Computed values

formula	symmetry	system	theory	remark	result
hexagonal BN	-	C atom occupying a B lattice site, total magnetization (μB): 1 for q = 0, 0 for q = -1	HISS	such values missed their lab check	Franck–Condon energy E_FC in final charge state 0, from the ground-state geometry of initial charge state -1 1.01 eV; HR factor, q = 0, starting at the q = -1 geometry 26; energy of the effective phonon mode at charge 0, 1D configuration coordinate for the 0/-1 transition 36 meV; Franck–Condon energy E_FC in final charge state -1, from the ground-state geometry of initial charge state 0 0.65 eV; HR factor, q = -1, starting at the q = 0 geometry 10; energy of the effective phonon mode at charge -1, 1D configuration coordinate for the 0/-1 transition 56 meV
acetylacetone (enol) adsorbed on AlN(10-10), with one NH2 on each top Al and one H on each top N	-	coverage 1.08 per nm², reacted: split into C5H7O2 (unbound) and H (on N), 1 O-H bond opened	ωB97M-V//r2SCAN+rVV10	not checked against measurements; other products may be lower	reactive chemisorption energy, gas-phase reference (negative = exothermic) -1.22 eV
cubic Ag	Fm3̄m, #225	Hf diffusing by the vacancy mechanism, occupying the Ag lattice site, associated with a missing Ag atom	RPBE on r2SCAN geometries	the same calculation in r2SCAN missed its lab check on differences between solutes	intrinsic diffusion activation energy (equilibrium vacancies) 1.54 eV; extrinsic diffusion activation energy (fixed vacancy concentration) 0.90 eV
Si on Hf's site near the interface of Hf0.5Zr0.5O2/SiO2 on Si(001)	-	interface 2: first SiO₂/Hf₀.₅Zr₀.₅O₂ interface, depth in amorphous Hf₀.₅Zr₀.₅O₂: 0.7 Å, nearest neighbors of site: 6 O	HISS	one site in one model; shallow levels aren't counted	charge state of lowest formation energy over the whole Si band gap 0.00 e
aqueous equilibrium [Zn(C2H4NO2)2(H2O)2] + C2H4NO2⁻ ⇌ [Zn(C2H4NO2)3]⁻ + 2 H2O	-	ligand, in any protonation state: glycinate	ωB97M-V/SMD//B3LYP-D4 with 12 explicit outer waters	this method missed its lab check; the method's mean absolute error on like measurements is 2.5 log units	log10 of the complex formation constant at 25 °C 4.4; standard Gibbs free energy change for the reaction at 25 °C -25.3 kJ/mol
reaction Ru(acac)2(CO)2* + O* → Ru(acac)2(CO)* + CO2* on Ru(0001) precovered with 7.5 O per nm²	-	1.59 nm² cell, acac: acetylacetonate	optB88-vdW//rev-vdW-DF2	the same calculation in rev-vdW-DF2 missed its lab check on clean surfaces' barriers; only an estimate, as no saddle converged; the clean surface's cell may differ in width; the clean surface's value is doubtful	ΔE_TS relative to the clean surface (gas-phase reference for both) 2.22 eV
Cl on O's site in amorphous In-Zn oxide (In:Zn = 5:1)	-	-	r2SCAN	a learned potential made the glass; not checked against measurements; the sites that gave a value needn't be typical; some of the neutral vacancies are shallow in r2SCAN, and may ionise in a larger cell	standard deviation over sites of the Fermi level, counted upwards from the conduction band minimum, at which the ion takes two electrons and parts into a neutral O vacancy and a distant ion (charge +1) 0.47 eV
a shorted capacitor of polar (Pca21) HfO2 (001) between Mo(110) electrodes	-	8 cation planes thick, bcc Mo strained to fit the film, abrupt single-domain model, polarization counted from cubic fluorite, with 1/2 O added and 1/2 H added for each outermost cation at its top interface, polarized away from the top interface	RPBE on r2SCAN+rVV10 geometries	the same calculation in HSE06 missed its lab check	electron SBH at the interface on the tail side of the polarization vector 1.79 eV; electron injection barrier at the electrode to which the polarization points 2.20 eV; Schottky barrier for holes Φ_Bp (P away from the contact) 2.79 eV; p-type Schottky barrier with polarisation pointing towards the interface 2.37 eV
O vacancy close to the interface between Al₂O₃ and 4H-SiC(0001)	-	d = 0.8 Å into a-Al₂O₃ from interface 1, 4H-SiC(0001) Si face / a-Al₂O₃	HSE06	one site in one model; one charge is only metastable; includes a wider rearrangement of the stack; this method missed its lab check	E(0/-1) − E_V in terms of the 4H-SiC valence band edge 4.62 eV
unsupported (011) nanosheet comprising 12 cationic layers of antipolar Pbca-Hf₀.₅Zr₀.₅O₂	-	indexed with a = 10.0 Å, b = 5.2 Å, c = 5.1 Å, alternating Hf/Zr layers, no adsorbates	r2SCAN+rVV10	not checked against measurements	cation layer 1–2 spacing (numbering from the higher-E_vac side) 1.624 Å; cation layer 2–3 spacing (numbering from the higher-E_vac side) 1.889 Å; cation layer 3–4 spacing (numbering from the higher-E_vac side) 1.821 Å; cation layer 4–5 spacing (numbering from the higher-E_vac side) 1.821 Å; cation layer 5–6 spacing (numbering from the higher-E_vac side) 1.814 Å; cation layer 6–7 spacing (numbering from the higher-E_vac side) 1.823 Å
hydroxyl-covered monoclinic ZrO₂(1̄11) with a bridging OH density of 4.5 × 10¹⁴ cm⁻²	-	surface Zr atom (bonded to 6 O, and to F of the adsorbate; 1.6 Å below the adsorbate-free surface's top heavy atom) beside intact adsorbed BF3, surface coverage 0.75 nm⁻²	PBEsol ΔSCF on r2SCAN+rVV10 geometries	its lab check passed, but had no case like this; its calibration, in a metal, may not carry over; a bond of the surface opens; less sure for a transition metal in a compound	E_B(Zr 3d5/2) (adsorbate-free surface E_vac = 0, calibrated to one experimental line) 186.03 eV
SrVO₃(001)/Pca2_1-Hf₀.₅Zr₀.₅O₂(001)/SrVO₃(001) heterostructure in short circuit with SrO electrode termination at both interfaces	-	8 cation planes thick, ordered alloy, cubic perovskite SrVO3 strained to fit the film, abrupt single-domain model, polarization counted from cubic fluorite	RPBE on r2SCAN+rVV10 geometries	not checked against measurements; the electrode is strained by up to 6.8%; sensitive to spin	electric field in the film perpendicular to the interfaces (positive in the polarisation direction) 4.3 MV/cm
monoclinic (P21/c) Hf0.5Zr0.5O2 with Al on 3.12% of the cation sites and H on 1.56% of the anion sites	-	stress-free, one quasi-random Zr16Hf15AlO63H cell	HSE06	not checked against measurements	mean electronic dielectric constant 4.36
amorphous GaZnO_x (Ga/Zn = 1/2)	-	Ga atom (bonded to 4 O; 2.42 Å from the defect) at interstitial H (charge +1; as a hydroxyl; nearest metals Ga at 2.4 Å, Zn at 2.4 Å, Zn at 2.5 Å, Zn at 2.9 Å and Zn at 3.0 Å)	r2SCAN	such values missed their lab check; a learned potential made the glass; includes a lasting rearrangement of the glass	⁷¹Ga quadrupolar coupling constant C_Q -14.1 MHz; electric field gradient asymmetry parameter 0.67
Si–O bond cleavage by aqueous H₂PO₄⁻ in the low-k organosilicate cluster model Si(OSiH₃)(CH₃)₂-OSiH₃	-	with 3 extra explicit water molecules and 1 M etchant, via an associative route	ωB97M-V/C-PCM//B3LYP-D4	this method missed its lab check; no saddle was found, so a constrained structure stands in for it; in ωB97M-V/SMD it lies below a neighboring minimum, so is no barrier from that side	ΔG of TS1 for Si-O bond formation at 25 °C with respect to the separate reactants 59.3 kJ/mol
orthorhombic RhSi	Pnma, #62	Heᵢ diffusion, the diffusing helium pushes a host silicon atom off its site and takes its place along the way	r2SCAN+rVV10 on rescaled r2SCAN geometries	not checked against measurements	[010] migration barrier ΔE_mig without zero-point vibrational energy (ZPVE) 0.97 eV; migration energy E_m along [010] including r2SCAN ZPE 0.92 eV
bixbyite In₂O₃	-	Sn-vacancy pair (Sn_In–Vac_In), 6-fold O-coordinated In site (mean distance 2.18 Å) and 6-fold O-coordinated In site (mean distance 2.19 Å), total magnetic moment 1 μB for q = -1 and 0 μB for q = -2, metastable configuration for q = -2	HISS	one charge is never the lowest (negative U); such values missed their lab check	vertical emission energy for radiative capture of an electron by the defect in charge state -1 0.12 eV; E_abs for electron photoemission to the conduction band from q = -2 (vertical) 2.61 eV
CH₃CCHC(CH₂)O adspecies on the Al termination of Ni₂Al₃(101̄1)	-	-	RPBE//rev-vdW-DF2	the same calculation in rev-vdW-DF2 missed its lab check	formation energy w.r.t. CH₄(g) + H₂O(g) + H₂(g) 5.15 eV
amorphous In-Ga oxide (In:Ga = 1:5)	-	O atom (bonded to 1 In and 2 Ga; 3.75 Å from the defect) at an O vacancy (charge 0; the missing O was bonded to 1 In and 2 Ga; nearest metals Ga at 1.3 Å, Ga at 1.8 Å, In at 2.4 Å, Ga at 3.3 Å and Ga at 3.6 Å)	HSE06 on r2SCAN geometries	such values missed their lab check; a learned potential made the glass	¹⁷O quadrupolar coupling constant C_Q 4.58 MHz
Hf₀.₅Zr₀.₅O₂ on SiO₂ (both amorphous)	-	Zr atom (bonded to 6 O at 2.01 to 2.47 Å; 4.5 Å from the defect's centre; 6.1 Å into the amorphous Hf0.5Zr0.5O2 from the interface) at interstitial H (charge -1; 3.0 Å into the amorphous Hf0.5Zr0.5O2 from the interface) in a stack	r2SCAN ΔSCF on HSE06 geometries	atoms' shifts narrowly missed their lab check; one small model of the interface	Zr 3d core-level shift (CLS) referenced to the same atom in the defect-free cell -0.13 eV
wurtzite GaN	-	Al-Fe pair (Al_Ga–Fe_Ga), total magnetization (μB): 5 for q = 0, 4 for q = -1	HSE06	-	acceptor level (0/1-) above E_v 2.69 eV; acceptor level (0/1-) below E_c 0.52 eV
wurtzite Zn₀.₆₇Mg₀.₃₃O alloyed with Be at 4.17% of the cation sites	-	zero pressure, single Zn₃₀Mg₁₆Be₂O₄₈ SQS realization, uniform (no nucleation or domain walls) switching through the layered hexagonal structure	r2SCAN+rVV10	-	mean distance moved by the anions relative to the cations 1.195 Å; effective charge of an anion over its travel -2.00 e
amorphous InZnO_x (In/Zn = 1/2)	-	Zn atom (bonded to 4 O; 3.17 Å from the defect) at interstitial H (charge -1; as H on metal; nearest metals Zn at 1.9 Å, In at 1.9 Å, Zn at 1.9 Å, Zn at 3.2 Å and Zn at 3.2 Å)	r2SCAN	not checked against measurements; a learned potential made the glass; usually not the lowest form at this charge; includes a lasting rearrangement of the glass; without the cell's charged background, about 0.2 eV higher per unit of positive charge; with the core hole its sign may differ	Zn 1s binding energy shift without final-state effects, relative to the Zn average in the defect-free film 0.13 eV; initial-state chemical shift of the Zn 1s XPS binding energy from the same atom's defect-free value 0.06 eV
clean (110)-oriented GaAs surface	-	surface As atom (bonded to 3 Ga, and to C of the adsorbate; 0.4 Å below the adsorbate-free surface's top heavy atom) beside intact adsorbed hexafluoroacetylacetone (enol), surface coverage 0.74 nm⁻²	HSE06 ΔSCF on r2SCAN+rVV10 geometries	its lab check passed, but had no case like this; its calibration, in a metal, may not carry over	E_B(As 3d5/2) (adsorbate-free surface E_vac = 0, calibrated to one experimental line) 46.34 eV